Compound & System & Functional & Nonlocal dispersion term of the adsorption energy [eV] \\
\hline
trisilylamine adsorbed on bare Ru(0001) & coverage 0.99 per nm², reacted: split into Si3NH6 (on Ru) and 3 × H (on Ru), 3 Si-H bonds opened & r2SCAN+rVV10 & -0.91 \\